Compound & Symmetry & Method & net magnetic moment μ [μB per atom] \\
\hline
MnBe₂P₂ & P4̄m2, #115 & r2SCAN & 0.00 \\
vanadium diboride (VB₂) & R3̄m, #166 & r2SCAN & 0.00 \\